DFT-LDA run on Pca2₁ ZrO2 with 3.12% Be on cation sites, compensated by vacancies on 1.56% of O sites, one Zr31BeO63 quasi-random supercell as a single-domain (111) film, equibiaxial strain of +2%, Voigt axes set with 1 on the long axis and 3 on the polarization vector counted from the fluorite structure (remark: not checked against measurements) finished: stiffness tensor element c11 = 316 GPa, stiffness tensor element c22 = 359 GPa, stiffness tensor element c33 = 355 GPa, stiffness tensor element c23 = 113 GPa, stiffness tensor element c13 = 102 GPa, stiffness tensor element c12 = 120 GPa
ωB97M-V//r2SCAN+rVV10 run on amorphous AlOF (a-AlOF), reaction Al(NMe2)* + F* + Ga(NMe2)3(g) → Al(NMe2)2* + GaF(NMe2)2(g) at a top Al atom (originally bonded to 4 F and 2 O), for a reconstructed variant of the surface, lateral cell area 1.39 nm² (remark: not checked against measurements; one site of one small amorphous model) finished: reaction energy of ligand uptake = 0.10 eV
r2SCAN meta-GGA run on amorphous InGaZnO4, O atom (neighbours Zn at 1.90 Å (which has 3 O), Zn at 2.00 Å (4 O), In at 2.17 Å (5 O); 2.03 Å from the defect) at an O vacancy (charge +2; the missing O was bonded to 1 In and 3 Zn; nearest metals Zn at 2.2 Å, In at 2.2 Å, Zn at 2.4 Å, Zn at 2.5 Å and Zn at 3.3 Å) (remark: not checked against measurements; a learned potential made the glass; without the cell's charged background, about 0.2 eV higher per unit of positive charge; with the core hole its sign may differ) finished: initial-state oxygen 1s core-electron binding energy minus its mean value in the film without defects = 0.54 eV, initial-state O 1s core-level binding energy shift relative to the same atom in the defect-free structure = 1.21 eV
ωB97X-D3(BJ) run on gaseous TaCl4(SMe), name: tetrachloro(methanethiolato)tantalum finished: maximum bond angle θ(Cl-Ta-S) = 119 °